## (010)-oriented orthorhombic Ag2HgI2S surface (Cmc21)
r2SCAN+rVV10 results
remark: perhaps lowered by a distortion
surface formation energy: 0.26 J/m^2

## NiCrO4 (Cmcm), (011) surface
r2SCAN+U results
ionisation energy: 7.65 eV